First-principles data

formula; symmetry; system; theory; remark; result
KPt₃Si; P4mm, tetragonal; (111) surface plane; RPBE; -; "RPBE adsorption energy of C 1.88 eV; RPBE adsorption energy of O -0.14 eV; RPBE adsorption energy difference E_ads(C) − E_ads(O) 2.027 eV"
Ag2CdSnSe3S; P1; -; r2SCAN+rVV10; -; B0 35 GPa
Mn₁₃Ge₂; P1̄, triclinic; -; r2SCAN+rVV10; -; theoretical bandgap 0.00 eV
Mg₃TeSe₂; P3̄m1, trigonal; -; r2SCAN+rVV10; -; ΔEf -1.28 eV atom⁻¹
Cd4TeSe3; Pmm2; -; DFT (r2SCAN); -; ΔEf -0.71 eV atom⁻¹
rock-salt barium monoxide; -; -; an optimally tuned hybrid (PBE-based); -; "tuned short-range exact-exchange admixture 22.9 %; mean-square spread of the Wannier orbital chosen for optimal tuning 1.74 Å²"
Co₂₄Pt₅; I4̄3m, cubic; j: 1.25, double counting: fixed, kelvin: 600; r2SCAN+DMFT at 600 K with J = 1.25 eV and a fixed double counting; -; magnetic-ion character at the poorer band edge in DMFT, set to 0 if gapless or if a wide band determines the gap 0.00 %
CuZn2GaTe4; I-42m; -; derived from a search for surface states (r2SCAN+rVV10); may differ on a face or cut of like energy; fraction of the bulk semilocal band gap retained at the surface 100 %
Cu₂GeO₃; Cc, monoclinic; -; derived from HSE06, and from the study of doping limits (r2SCAN, against HSE06's band edges); -; Fermi energy range ΔEF between the two doping limits 1.17 eV
Hf₅Al₂C₃; R3̄m, rhombohedral; -; DFT (r2SCAN); -; "G-modulus 124 GPa; Young's modulus 294 GPa"
HgZn₂Te₃; Cc, monoclinic; -; the study of doping limits (r2SCAN+rVV10, against HSE06's band edges); -; "EC − EF at the n-type doping limit 0.32 eV; p-type pinning energy relative to the VBM -0.45 eV"
SrAu₂SiSe₄; C222₁, orthorhombic; -; r2SCAN+rVV10; -; "theoretical density 6.80 g/cc; cohesive energy (E_coh) 3.94 eV atom⁻¹"
Cu₄ZrTe₄; I4̄2m, tetragonal; -; hybrid DFT (HSE06); -; theoretical bandgap 1.93 eV
HfRh₃₁; Pm3̄m, cubic; -; DFT (r2SCAN); -; theoretical bandgap 0.00 eV
ScTiN₂; R3̄m, rhombohedral; -; DFT (r2SCAN); -; B0 254 GPa
AuGeSiP₃; Cm, monoclinic; -; hybrid DFT (HSE06); -; magnetic moment per atom 0.00 Bohr magnetons per atom
ZnInAlS₄; I4̄, tetragonal; (100) surface plane; r2SCAN+rVV10; -; surface energy 0.74 J/m²
BaGa₂I₆; R3, rhombohedral; (101̄4) surface plane; r2SCAN+rVV10; perhaps lowered by a distortion; surface energy 0.19 J/m²
Mo₂₄AgSi₇; Im3̄, cubic; -; DFT (r2SCAN); -; B0 262 GPa
KSbO2; C2/c; -; hybrid DFT (HSE06); -; theoretical direct gap Eg^dir 2.93 eV
Al8Sb7N; F-43m; -; DFT-PBEsol; -; "theoretical density 4.34 g/cc; formation energy with respect to competing phases 215 meV atom⁻¹; DOS at the Fermi level 0.27 per eV per atom"
fluorite-type PtSn₂; -; (211) surface plane; DFT (LDA); -; surface energy 0.90 J/m²
CdIn₂SiAs₄; I4̄2m, tetragonal; Ni_In; the study of a defect (r2SCAN+rVV10, against HSE06's band edges); -; ΔHf of the defect at EF = E_VBM + Eg/2 in its most favorable growth limit 1.66 eV
NiAgSn₂; P3̄m1, trigonal; -; r2SCAN+rVV10; -; "theoretical density 8.60 g/cc; formation energy with respect to competing phases 36 meV atom⁻¹; cohesive energy (E_coh) 3.84 eV atom⁻¹; DOS at the Fermi level 0.37 per eV per atom"